Calculated properties

crystal  space group  case  method  remark  result
Rh4TiHf3Si4  Cm, monoclinic  -  HSE12  -  density of states within about 0.4 eV of the Fermi level 0.450 states/eV per atom
Nb4Mo2Si3Ge  Imma  -  DFT (r2SCAN)  -  density of states within about 0.4 eV of the Fermi level 0.584 states/eV per atom; energy relative to the Amm2 order 2.307 meV/atom
VHf2TiO8  C222, orthorhombic  under biaxial strain of +2% in the (100) plane, other dimensions fixed  DFT (PBEsol)  -  density of states within about 0.4 eV of the Fermi level 0.291 states/eV per atom; spin polarisation near the Fermi level 92.19 %; largest spin moment on one atom 0.831 μB; energy relative to the unstrained cell 11.95 meV/atom; mean in-plane stress, positive in tension 7.420 GPa
BiNiO4  I41md, tetragonal  -  DFT (r2SCAN)  -  density of states within about 0.4 eV of the Fermi level 0.087 states/eV per atom; spin polarisation near the Fermi level 77.16 %; largest spin moment on one atom 0.986 μB
Ni13Pd2  P-1, triclinic  -  hybrid DFT (HSE06)  -  density of states within about 0.4 eV of the Fermi level 0.332 states/eV per atom; spin polarisation near the Fermi level -37.86 %; largest spin moment on one atom 1.046 μB
Zn2Ga3Y3N2  R-3m, rhombohedral  -  hybrid DFT (HSE06)  -  density of states within about 0.4 eV of the Fermi level 0.308 states/eV per atom
Ir12PtNi  P-1, triclinic  -  DFT (LDA)  -  density of states within about 0.4 eV of the Fermi level 1.087 states/eV per atom
Ni5Pt5Co2  C2/m, monoclinic  -  hybrid DFT (HSE06)  -  density of states within about 0.4 eV of the Fermi level 0.368 states/eV per atom; spin polarisation near the Fermi level -38.08 %; largest spin moment on one atom 2.315 μB
Zr4NO  I41md  -3% uniaxial strain along [001]  hybrid DFT (HSE06)  doubtful: the average over energy may be far from the value at the Fermi level itself, and can even change the other way  density of states within about 0.4 eV of the Fermi level 0.345 states/eV per atom
Cr3Ti2Hf2N7  R3m, rhombohedral  at 12 GPa  TM  -  density of states within about 0.4 eV of the Fermi level 0.270 states/eV per atom; spin polarisation near the Fermi level -40.02 %; largest spin moment on one atom 2.174 μB
ordered TiSe0.25Te1.75  Pm, monoclinic  lattice fixed to that of Mo4SeTe7  r2SCAN+rVV10  -  density of states within about 0.4 eV of the Fermi level 0.566 states/eV per atom
Co4HfGe6  I-42m, tetragonal  under uniaxial strain of +1% in the [110] direction  DFT (LDA)  -  density of states within about 0.4 eV of the Fermi level 0.521 states/eV per atom
RuIr3O8  R-3, rhombohedral  -  DFT (PBEsol)  -  density of states within about 0.4 eV of the Fermi level 0.604 states/eV per atom
WMo2SnSe8  P3m1  -  rVV10  -  density of states within about 0.4 eV of the Fermi level 0.248 states/eV per atom
Ni2Np  R-3m, rhombohedral  under uniaxial strain of +1.5% in the [0001] direction  DFT (PBEsol)  -  density of states within about 0.4 eV of the Fermi level 1.944 states/eV per atom
Y5S6  C2/m, monoclinic  [010], [001] shear strain component = +1.12%  AM05  -  density of states within about 0.4 eV of the Fermi level 0.355 states/eV per atom
Fe2Pd3Au  P4/mmm  spins alternating (100) planes  OFR2  -  density of states within about 0.4 eV of the Fermi level 0.801 states/eV per atom; largest spin moment on one atom 3.089 μB
NiFe2B  I-4, tetragonal  +1% strain along [001], no Poisson relaxation  hybrid DFT (HSE06)  -  density of states within about 0.4 eV of the Fermi level 0.323 states/eV per atom; spin polarisation near the Fermi level -38.22 %; largest spin moment on one atom 3.148 μB
NiPt2  Immm, orthorhombic  collinear AFM, moments changing sign from one (110) plane to the next  DFT (PBEsol)  -  density of states within about 0.4 eV of the Fermi level 1.774 states/eV per atom; largest spin moment on one atom 0.002 μB; energy relative to the ferromagnetic start 19.99 meV per Ni atom
PdSiP2  Ima2, orthorhombic  -  DFT (PBEsol)  -  density of states within about 0.4 eV of the Fermi level 0.338 states/eV per atom
VNiSi  Pnma  -  PBEsol+SOC  -  density of states within about 0.4 eV of the Fermi level 0.786 states/eV per atom
C12H8Br2AuN4  P-1, triclinic  at 5 GPa  r2SCAN+D3(BJ)  doubtful: the average over energy may be far from the value at the Fermi level itself, and can even change the other way  density of states within about 0.4 eV of the Fermi level 0.104 states/eV per atom
InAu2Mn  Pmmm, orthorhombic  -  hybrid DFT (HSE06)  -  density of states within about 0.4 eV of the Fermi level 0.291 states/eV per atom; largest spin moment on one atom 4.468 μB
Ta2Sn2SSe7  P3m1, trigonal  ε_biax = +0.8% in the (0001) plane  DFT (LDA)  -  density of states within about 0.4 eV of the Fermi level 0.361 states/eV per atom
As10Te3  R-3m, rhombohedral  at 1.5 GPa  rev-vdW-DF2  -  density of states within about 0.4 eV of the Fermi level 0.203 states/eV per atom
TaCr3Cu2S8  R-3m, rhombohedral  -  DFT (LDA)  not the ground state  density of states within about 0.4 eV of the Fermi level 0.360 states/eV per atom; spin polarisation near the Fermi level 36.51 %; largest spin moment on one atom 2.752 μB
InSn2AgTe4  Imma, orthorhombic  Imma atomic arrangement with 46% mixed pairs  DFT (r2SCAN)  -  density of states within about 0.4 eV of the Fermi level 0.351 states/eV per atom; energy relative to the P2/m order -0.742 meV/atom
Rh2La2SiGeN2  Imma, orthorhombic  at 7.5 GPa  BEEF-vdW  -  density of states within about 0.4 eV of the Fermi level 0.369 states/eV per atom
VSn2S4Se2  Cm  spins ferromagnetic  r2SCAN+D3(BJ)  -  density of states within about 0.4 eV of the Fermi level 0.275 states/eV per atom; spin polarisation near the Fermi level 68.64 %; largest spin moment on one atom 1.181 μB
Ni2ZrMg  Fm-3m, cubic  -  DFT (r2SCAN)  -  density of states within about 0.4 eV of the Fermi level 0.700 states/eV per atom
AuGa3Ag12  Fmm2, orthorhombic  -  hybrid DFT (HSE06)  doubtful: the average over energy may be far from the value at the Fermi level itself, and can even change the other way  density of states within about 0.4 eV of the Fermi level 0.253 states/eV per atom
CrTe5  Cmcm, orthorhombic  -  rev-vdW-DF2  -  density of states within about 0.4 eV of the Fermi level 0.485 states/eV per atom; spin polarisation near the Fermi level 62.60 %; largest spin moment on one atom 2.487 μB